Computed values

Task: estimate the TPSS result for AlB₄N₅ (No. 82) (+3% strain along the [001] axis, no transverse cell relaxation).
Answer: hole mass (harmonic mean over directions) 0.595 m_e, energy relative to the unstrained cell 10.90 meV/atom and uniaxial stress, positive in tension 17.52 GPa

Q: What does PBEsol give for Sr₂PbB₃P₃O₁₅ (No. 5) (+3% strain along the [100] axis, no transverse cell relaxation) (remark: doubtful)?
A: The hole mass (harmonic mean over directions) is 1.626 m_e.

Q: What does r2SCAN give for Hf4ZrS6Se4 (P3m1) (at 1 GPa)?
A: The hole mass (harmonic mean over directions) is 0.336 m_e.

Q: What does rVV10 give for BaSrTl4Se4 (P2/m)?
A: The hole mass (harmonic mean over directions) is 0.353 m_e, the shear modulus (Hill average) is 15.16 GPa, the Young's modulus (Hill average) is 38.52 GPa and the Poisson's ratio (Hill average) is 0.270.

Q: What does TASK give for GaAl₃P₃Bi (No. 160)?
A: The hole mass (harmonic mean over directions) is 0.336 m_e.

Q: What does HSE06 give for Na₂CN₂ (No. 12) ((001) plane strained biaxially by +1%)?
A: The hole mass (harmonic mean over directions) is 2.107 m_e, the energy relative to the unstrained cell is 0.838 meV/atom and the mean in-plane stress, positive in tension is 0.789 GPa.

Q: What does r2SCAN give for Sr₂La₂ZnW₂O₁₂ (No. 148) (remark: doubtful)?
A: The hole mass (harmonic mean over directions) is 1.706 m_e.

Q: What does r2SCAN give for BaSr₂Ti₃O₉ (No. 164) (+2.4% strain along the [112̄0] axis, no transverse cell relaxation) (remark: doubtful: the result may have an error that comes from the set-up or the analysis)?
A: The hole mass (harmonic mean over directions) is 1.242 m_e.

Task: estimate the r²SCAN+D4 result for C₄H₈N₁₀O₈ (No. 2) (external pressure of 2 GPa) (remark: doubtful).
Answer: hole mass (harmonic mean over directions) 4.221 m_e

Task: estimate the vdW-DF3-opt1 result for Y₄Hf₃Si₃O₁₈ (No. 8) (in the unit cell of Y₄Hf₃Ti₃O₁₈) (remark: doubtful).
Answer: hole mass (harmonic mean over directions) 2.174 m_e

Task: estimate the PBEsol result for Li₆MoO₆ (No. 148) (remark: doubtful).
Answer: hole mass (harmonic mean over directions) 2.242 m_e

Task: estimate the r2SCAN result for YAlN2 (C2/m).
Answer: hole mass (harmonic mean over directions) 0.421 m_e